Simulation summary

When Se<sub>4</sub>SnV (P2/m) (-4.5% [010] uniaxial strain, lateral dimensions fixed) is calculated with rVV10, the DOS within ~0.4 eV of E<sub>F</sub> is 0.523 states/eV per atom, the largest on-site spin moment is 0.905 μB and the tension-positive uniaxial stress is -4.654 GPa.
When NbW2MoS8 (P3m1) (+1.6% biaxial strain in the (0001) plane) is calculated with GFN1-xTB (tight binding), the DOS within ~0.4 eV of E<sub>F</sub> is 0.256 states/eV per atom, the E(ε) − E(0) is 5.538 meV/atom and the average in-plane normal stress (+ tensile, − compressive) is 3.072 GPa.
We ran GFN1-xTB (tight binding) on Chevrel-phase Mo<sub>6</sub>NaSe<sub>8</sub> (+2.4% (0001) biaxial strain, out-of-plane dimension fixed) and found that its DOS within ~0.4 eV of E<sub>F</sub> is 1.016 states/eV per atom, its E(ε) − E(0) is 9.093 meV/atom and its average in-plane normal stress (+ tensile, − compressive) is 2.420 GPa.
When NbW4GeSi9 (I4mm) is calculated with vdW-DF-cx, the DOS within ~0.4 eV of E<sub>F</sub> is 0.201 states/eV per atom.